Crystal; Symmetry; Case; Theory; Remark; Result
single interstitial Ni atom in a-Si3N4; -; average of the lowest-energy sites of the cells; r2SCAN+rVV10 on r2SCAN geometries; "not checked against measurements; a learned potential made the glass; the guest binds to a flaw of the glass in some cells; charge or spin leaves the guest in some cells"; transition level above valence band (0/-1) 2.20 eV
orthorhombic ordered Hf0.5Zr0.5O2; Cmmm, #65; substitutional gold impurity at the hafnium site; DD-RSH-CAM; "spin-orbit coupling matters here, and is left out; less sure for a partly filled d or f shell"; "transition level above valence band (+1/-1) 2.25 eV; transition level below conduction band (+1/-1) 4.20 eV; transition level above valence band (-1/-2) 3.20 eV; transition level below conduction band (-1/-2) 3.25 eV; transition level above valence band (-2/-3) 4.10 eV; transition level below conduction band (-2/-3) 2.35 eV"
single sulfur atom adsorbed on a suspended TiS3 monolayer; -; -; dielectric-dependent range-separated hybrid r2SCAN; such values missed their lab check; "transition level above valence band (+1/0) 0.65 eV; transition level below conduction band (+1/0) 0.85 eV; transition level relative to the vacuum level (+1/0) -5.38 eV"
ferroelectric LiTaO3; R3c; La on Ta's site; G₀W₀@r2SCAN + r2SCAN relaxation energies; "less sure for a partly filled d or f shell; an unsure finite-size correction; the host's gap is unsure; not converged with the cell's size; not checked against measurements"; transition level above valence band (+4/+2) 1.15 eV
extra Mg atom in amorphous hydrogenated SiC (SiC:H) containing 42% H; -; average of the lowest-energy sites of the cells; PBEsol on r2SCAN geometries; "not checked against measurements; the glass is a bond-switching model"; transition level above valence band (+2/0) 0.55 eV
α-quartz SiO2; P3_221, #154; silicon interstitial, total magnetic moment 0 μB for q = +2 and 1 μB for q = +1, metastable configuration at q = +2; DD-r2SCAN; -; "transition level above valence band (+2/+1) 5.35 eV; transition level below conduction band (+2/+1) 5.23 eV"
substitutional W on the Mo site with an adjacent H adatom in freestanding single-layer 2H-MoS2; -; -; r2SCAN+rVV10 + SOC; such values missed their lab check; "transition level above valence band (+1/0) 0.95 eV; transition level below conduction band (+1/0) 0.78 eV; transition level relative to the vacuum level (+1/0) -5.18 eV; transition level above valence band (0/-1) 1.80 eV; transition level below conduction band (0/-1) -0.07 eV; transition level relative to the vacuum level (0/-1) -4.33 eV"
interstitial Mn inside the layer in free-standing monolayer 2H-WSe2; -; -; rev-vdW-DF2; "the same atoms are lower as another defect; such values missed their lab check"; "transition level above valence band (+1/0) 0.47 eV; transition level below conduction band (+1/0) 1.12 eV; transition level relative to the vacuum level (+1/0) -4.84 eV; transition level above valence band (0/-1) 1.57 eV; transition level below conduction band (0/-1) 0.03 eV; transition level relative to the vacuum level (0/-1) -3.75 eV"
wurtzite AlN; P63mc; Sn on Al's site, in its lowest form at each charge; HSE06; not checked against measurements; "transition level above valence band (+1/-1) 4.52 eV; pressure coefficient of the transition level's height above the valence band (+1/-1) 21 meV/GPa; pressure coefficient of the transition level's depth below the conduction band (+1/-1) 23 meV/GPa"
diamond-cubic Ge; Fd-3m, #227; boron in an interstitial position; HSE06; "an unsure finite-size correction; a lower state may be missing; the guest may have taken a host atom's site; spin-orbit coupling matters here, and is left out; this method missed its lab check"; "transition level above valence band (+1/-1) 0.51 eV; transition level below conduction band (+1/-1) 0.25 eV"
C interstitial embedded within the layer of free-standing monolayer InSe; -; -; r2SCAN+rVV10 + SOC; "the same atoms are lower as another defect; such values missed their lab check"; "transition level above valence band (+1/0) 0.58 eV; transition level below conduction band (+1/0) 1.47 eV; transition level relative to the vacuum level (+1/0) -5.66 eV; transition level above valence band (0/-1) 1.44 eV; transition level below conduction band (0/-1) 0.61 eV; transition level relative to the vacuum level (0/-1) -4.80 eV"
MgO; Fm-3m; P on O's site, net spin 1 μB at charge 0 and 0 μB at charge -1; HISS; this method missed its lab check; "transition level above valence band (0/-1) 3.78 eV; transition level below conduction band (0/-1) 4.03 eV"
α-Si3N4; P31c; In on Si's site, on the 6c site with 4 N neighbours at a mean 1.74 Å; HSE06; "the carriers may be the host's own; a charge may not be stable; the host's gap may be too narrow; not checked against measurements"; "transition level above valence band (-1/-3) 5.69 eV; transition level below conduction band (-1/-3) 0.44 eV"
A-type La2O3; -; substitutional molybdenum impurity at the lanthanum site; r2SCAN with HSE06 band edges; "less sure for a partly filled d or f shell; r2SCAN misplaces the host's 4f levels; the host's gap may be too narrow"; "transition level above valence band (-1/-2) 4.19 eV; transition level below conduction band (-1/-2) 1.09 eV"
wurtzite BeO; P6_3mc, #186; substitutional chlorine impurity at the oxygen site; r2SCAN with HSE06 band edges; "a charge may not be stable; the host's gap may be too narrow; the carriers probably lie mostly on the host's atoms; this method missed its lab check"; "transition level above valence band (+1/0) 8.46 eV; transition level below conduction band (+1/0) 1.11 eV; transition level above valence band (0/-1) 8.48 eV; transition level below conduction band (0/-1) 1.09 eV"
wurtzite ZnO; -; zinc vacancy paired with a substitutional copper impurity at the zinc site, global-minimum configuration found for each charge state; r2SCAN; not checked against measurements; "transition level above valence band (-1/-2) 0.87 eV; pressure coefficient of the transition level's height above the valence band (-1/-2) 6 meV/GPa; pressure coefficient of the transition level's depth below the conduction band (-1/-2) 4 meV/GPa"
cubic ordered In0.75Al0.25As; P-43m, #215; substitutional copper impurity at the aluminum site, alloy with ordered site occupancies; r2SCAN+rVV10 with HSE06 band edges; "spin-orbit coupling matters here, and is left out; less sure for a partly filled d or f shell; this method missed its lab check"; "transition level above valence band (0/-1) 0.21 eV; transition level below conduction band (0/-1) 0.83 eV; transition level above valence band (-1/-2) 0.71 eV; transition level below conduction band (-1/-2) 0.32 eV"
interstitial O in amorphous In-Ga-Zn oxide (In:Ga:Zn = 1:3:6); -; at a site where it rests at charge 0 as a peroxide ion, with O bonded to Ga at 1.92 Å, Zn at 2.02 Å, and O bonded to Zn at 2.05 Å, Zn at 2.06 Å, In at 2.65 Å; r2SCAN; "a learned potential made the glass; not checked against measurements, and a related check on crystals missed; one site in one model"; transition level above valence band (0/-2) 0.44 eV
zinc-blende SiC; -; substitutional nitrogen impurity at the carbon site paired with a substitutional boron impurity at the carbon site, global-minimum configuration found for each charge state; HSE06; not checked against measurements; "transition level above valence band (+1/0) 0.30 eV; pressure coefficient of the transition level's height above the valence band (+1/0) 2 meV/GPa; pressure coefficient of the transition level's depth below the conduction band (+1/0) -5 meV/GPa"
interstitial Co atom in amorphous hydrogenated silicon nitride, a-SiN:H, containing 20 at.% H; -; average of the lowest-energy sites of the cells; PBEsol on r2SCAN geometries; "not checked against measurements; the glass is a bond-switching model; the guest binds to a flaw of the glass in some cells; this method may prefer other sites"; transition level above valence band (+2/+1) 0.57 eV
tetragonal perovskite BaTiO3; -; substitutional chlorine impurity at the oxygen site, site 1b, first coordination shell 2 × Ti, average site–Ti distance 2.05 Å; r2SCAN with HSE06 band edges + a hydrogenic model with r2SCAN's band mass; "the perfect host is probably unstable at 0 K; the host's gap is unsure; this method missed its lab check"; "transition level above valence band (+1/0) 3.31 eV; transition level below conduction band (+1/0) 0.00 eV"
Cr substitutional at the Mo site of freestanding single-layer 2H-MoTe2; -; -; rev-vdW-DF2; "its spin or shape changed in this method; such values missed their lab check"; "transition level above valence band (0/-1) 1.08 eV; transition level below conduction band (0/-1) 0.03 eV; transition level relative to the vacuum level (0/-1) -4.00 eV; transition level above valence band (-1/-2) 1.79 eV; transition level below conduction band (-1/-2) -0.69 eV; transition level relative to the vacuum level (-1/-2) -3.29 eV"
additional Al atom in BPSG containing three B and two P atoms for every 14 Si atoms; -; average of the lowest-energy sites of the cells; HSE06 on r2SCAN geometries; "not checked against measurements; the glass is a bond-switching model"; "transition level above valence band (+3/+1) 1.57 eV; transition level above valence band (+1/0) 4.50 eV"
α-Ga2O3; R-3c; Si on O's site; G₀W₀@r2SCAN + r2SCAN relaxation energies; "an unsure finite-size correction; the host's gap may be too narrow; not converged with the cell's size; not checked against measurements"; "transition level above valence band (+6/+4) 2.63 eV; transition level above valence band (+4/+2) 3.91 eV"
In on Sn's site in free-standing monolayer SnO; -; -; dielectric-dependent range-separated hybrid r2SCAN; such values missed their lab check; "transition level above valence band (+1/0) 1.41 eV; transition level below conduction band (+1/0) 4.21 eV; transition level relative to the vacuum level (+1/0) -5.65 eV; transition level above valence band (0/-1) 2.73 eV; transition level below conduction band (0/-1) 2.89 eV; transition level relative to the vacuum level (0/-1) -4.33 eV"
C; Fd-3m; interstitial B; DD-RSH-CAM; "a lower state may be missing; the guest may have taken a host atom's site; this method missed its lab check"; "transition level above valence band (+1/0) 1.48 eV; transition level below conduction band (+1/0) 4.08 eV; transition level above valence band (0/-1) 2.72 eV; transition level below conduction band (0/-1) 2.83 eV; transition level above valence band (-1/-2) 5.16 eV; transition level below conduction band (-1/-2) 0.40 eV"
trigonal YOF; -; substitutional gadolinium impurity at the yttrium site; HSE06; "the carriers may be the host's own; a charge may not be stable; the host's gap may be too narrow; 4f levels left out"; "transition level above valence band (0/-1) 6.26 eV; transition level below conduction band (0/-1) 0.37 eV"
B-Nb2O5; -; substitutional scandium impurity at the niobium site; HSE06; "less sure for a partly filled d or f shell; a charge may not be stable; the host's gap is unsure"; "transition level above valence band (0/-1) 1.17 eV; transition level below conduction band (0/-1) 3.00 eV; transition level above valence band (-1/-2) 1.19 eV; transition level below conduction band (-1/-2) 2.99 eV"
bixbyite In2O3; Ia-3, #206; substitutional manganese impurity at the indium site, 24d site, 6-fold O coordination, mean distance 2.19 Å; HSE06; "a lower state may be missing; less sure for a partly filled d or f shell; the host's gap may be too narrow; this method missed its lab check"; "transition level above valence band (+1/0) 1.52 eV; transition level below conduction band (+1/0) 1.09 eV"
alpha-Al2O3; R-3c; interstitial P; r2SCAN with HSE06 band edges; "a lower state may be missing; not converged with the cell's size; an unsure finite-size correction; the host's gap may be too narrow"; "transition level above valence band (+5/+4) 1.44 eV; transition level below conduction band (+5/+4) 6.67 eV; transition level above valence band (+4/+3) 2.28 eV; transition level below conduction band (+4/+3) 5.83 eV; transition level above valence band (+3/+1) 4.75 eV; transition level below conduction band (+3/+1) 3.36 eV"
an extra Al atom in amorphous CaMgSi2O6; -; mean over cells' lowest sites; DD-PBE0 on r2SCAN geometries; "not checked against measurements; a learned potential made the glass; charge or spin leaves the guest in some cells"; transition level above valence band (+1/0) 6.32 eV
bixbyite Dy2O3; -; substitutional nitrogen impurity at the oxygen site; G₀W₀@r2SCAN + r2SCAN relaxation energies; "the host's gap may be too narrow; not converged with the cell's size; not checked against measurements; 4f levels left out"; transition level above valence band (0/-1) 2.60 eV